compound, space group, system, theory, remark, "change in the relaxed work of separation per Os atom (its segregation energy from the crystal to the new surface, negative if it embrittles) [eV]", relative change in the relaxed work of separation (from the pure crystal's) [%]
Rh, #225, "cleavage along a (111) plane doped with Os at Rh sites, 4.0 Os atoms/nm² (1 per 4 primitive surface cells), charge-neutral supercell, cleaved between atomic layers 2.19 Å apart", RPBE on rescaled r2SCAN geometries, the same calculation in r2SCAN missed its lab check; may be of another magnetic state, 0.40, 6.8